Calculated properties

## Fe6Pd8CoNi (Cmmm)
DFT-r2SCAN results
remark: doubtful: it includes the strain energy of another functional's geometry
energy relative to the composition-weighted average of Fe3Pd4Ni and Fe3Pd4Co in their I4/mmm forms: -1.022 meV/atom